Compound & Symmetry & measured & Method & Remark & Heat of formation [eV per atom] \\
\hline
LaYRu6B4 & P6/mmm, no. 191 & - & vdW-DF-cx & doubtful: it includes the strain energy of another functional's geometry & -0.45 \\
NaLi2Rh3O6 & C2/m, no. 12 & - & PBEsol & - & -1.27 \\
BeAl2C2 & P-3m1, no. 164 & - & PET-OMat-S (machine-learned potential) & - & 0.20 \\
ordered Sn0.75Si0.25O2 & Immm, no. 71 & - & r2SCAN & doubtful: it includes the strain energy of another functional's geometry & -2.10 \\
NbRuSi2 & I-4m2, no. 119 & - & PBE & doubtful: it includes the strain energy of another functional's geometry & -0.25 \\
cubic antiperovskite La3AlN & - & - & PBEsol & - & -0.81 \\
CoRhAl3 & P3m1, no. 156 & - & MACE-MPA-0 (machine-learned potential) & - & -0.65 \\
NaLi3Cl4 & Pm-3m & - & PBE & - & -1.82 \\
Al3PAs2 & I-4m2, no. 119 & - & LDA & - & -0.51 \\
YScIn2N4 & R3m, no. 160 & - & vdW-DF-cx & - & -1.13 \\
LiHgAs & F-43m, no. 216 & - & PBEsol & - & -0.35 \\
InAlN2 & P3m1 & - & PBEsol & - & -0.66 \\
orthorhombic OsB2 & - & - & r2SCAN & - & -0.23 \\
CaSi2 & I41/amd, no. 141 & CaSi2 (C12, R-3m): formation enthalpy -151 kJ/mol (298 K) & MACE-MPA-0 (machine-learned potential) & - & -0.36 \\
Ti2CuAl & P4/mmm & - & vdW-DF & - & -0.25 \\
D022 NbPd3 & I4/mmm, no. 139 & - & LDA & - & -0.48 \\
B2 TaW & - & - & PBE & - & -0.09 \\
Sb2AlNAs2 & I-4m2, no. 119 & - & SCAN & doubtful: it includes the strain energy of another functional's geometry & 0.29 \\
ZrW3Al2C2 & P3m1 & - & PBEsol & - & -0.23 \\
WMoC2 & P-6m2 & - & r2SCAN & - & -0.22 \\
LiNO3 & R-3c, no. 167 & formation enthalpy -482.33 kJ/mol, or -0.9998 eV/atom (298 K) & PBE & doubtful: it includes the strain energy of another functional's geometry & -0.94 \\
KPbAs & P63/mmc, no. 194 & - & PET-OMAD-S (machine-learned potential) & - & -0.12 \\
HfMoC & R3m, no. 160 & - & PET-OMAD-S (machine-learned potential) & - & -0.45 \\
TaNbC2 & P-3m1 & - & r2SCAN & - & -0.36 \\